[r2SCAN+rVV10] hydroxylated (101) face of α-cristobalite SiO2 with 4.9 OH nm⁻² present as single silanols, band of the O-H stretch of OH bonded to Hf and Si (one mode per cell) at the reacting site before the step O-HfCl(OH)2* + H2O → O-Hf(OH)3* + HCl (earlier: HfCl4 binds at O-H and loses Cl as HCl, then H2O replaces the grafted group's Cl with OH, releasing HCl (twice)), 1.6 nm² cell: bond length averaged over the stretching bonds = 0.970 Å, Cartesian harmonic force constant k coupling the two atoms along their bond = 46.0 eV/Å²